monoclinic As6 Ga1 In6 P1 in Cm, silicon at the arsenic position (site 2 of 6), substitution level 1/18 by GGA-PBEsol => ΔE_sub 1.40 eV
La2PtGe3 in Pmm2, Lu substituting for La (next to 10 Ge and 2 Pt), 1 in 8 by r2SCAN+SOC (remark: doubtful: it includes the strain energy of another functional's geometry) => ΔE_sub 0.93 eV
rhombohedral Cr1 Mn3 Mo2 in R-3m, nickel at the chromium position, substitution level 1/4 by MACE-MPA-0 (machine-learned potential) => ΔE_sub -0.09 eV
orthorhombic Ga2 Ir1 La1 Pt1 in Cmme, tin at the gallium position (5-fold site), substitution level 1/12 by optB88-vdW (remark: doubtful: it includes the strain energy of another functional's geometry) => ΔE_sub 1.06 eV